Computed values

r²SCAN+rVV10 predicts that Sc₄Se₄TeS [C2/m, monoclinic] has an average nearest-neighbor distance around Sc (CN = 6) of 2.754 Å.